Formula & Symmetry & Case & Functional & Remark & Result \\
\hline
Pt2Si & I4/mmm & free-standing 0.61 nm thick (112) film, 3 atomic layers, 300 K, current along [1-10] & PBEsol on rescaled r²SCAN geometries & not checked against measurements & conductance per unit width in the ballistic limit (Fermi energy shifted by -0.2 eV) 2.53 G₀/nm; conductance per unit width in the ballistic limit (Fermi energy shifted by -0.1 eV) 2.43 G₀/nm; conductance per unit width in the ballistic limit (Fermi energy shifted by +0.1 eV) 2.75 G₀/nm; conductance per unit width in the ballistic limit (Fermi energy shifted by +0.2 eV) 3.42 G₀/nm \\
ditungsten nitride & #141 & free-standing (101) slab, 0.38 nm thick,, 6 atomic planes, top and bottom surfaces W-terminated, each truncated 0.94 Å outside the adjacent N/W plane, at 300 K with current in the [010] direction & r²SCAN & not checked against measurements & Sharvin conductance per unit width 3.20 G₀/nm; ballistic conductance per unit cross-sectional area 0.658 ×10¹⁵ S/m²; conductance per unit cross section relative to bulk in the ballistic limit 0.749; ratio of electrical conductivity to that of the bulk for a common constant relaxation time 0.334 \\
OsAl & #221 & free-standing (100) slab, 0.45 nm thick,, 3-atomic-layer slab, Al termination on both surfaces, 300 K, current ∥ [011] & r²SCAN & not checked against measurements; the relaxation wasn't fully converged; magnetic here, unlike the bulk, perhaps spuriously & conductance per unit width in the ballistic limit (Fermi energy shifted by -0.2 eV) 3.44 G₀/nm; conductance per unit width in the ballistic limit (Fermi energy shifted by -0.1 eV) 3.39 G₀/nm; conductance per unit width in the ballistic limit (Fermi energy shifted by +0.1 eV) 2.97 G₀/nm; conductance per unit width in the ballistic limit (Fermi energy shifted by +0.2 eV) 2.88 G₀/nm \\
zirconium trialuminide & #139 & free-standing (101) slab, 1.22 nm thick,, D0₂₃ structure, symmetric Al-terminated slab of 25 layers, cut 0.49 Å above the next Al atomic plane, T = 300 K, transport direction [010] & PBEsol on rescaled r²SCAN geometries & not checked against measurements & conductance per unit width in the ballistic limit (Fermi energy shifted by -0.2 eV) 6.91 G₀/nm; conductance per unit width in the ballistic limit (Fermi energy shifted by -0.1 eV) 6.91 G₀/nm; conductance per unit width in the ballistic limit (Fermi energy shifted by +0.1 eV) 5.26 G₀/nm; conductance per unit width in the ballistic limit (Fermi energy shifted by +0.2 eV) 5.05 G₀/nm \\